Simulation summary

orthorhombic Cs4PH2I3 (Fmm2)
functional: r2SCAN meta-GGA
density: 4.07 g/cm^3
ΔE vs. competing phases: 6 meV/atom
E_coh per atom: 2.67 eV atom⁻¹

rhombohedral RhTl3H6 (R-3m), no spin
functional: r2SCAN meta-GGA
average volume per atom: 14.4 A^3/atom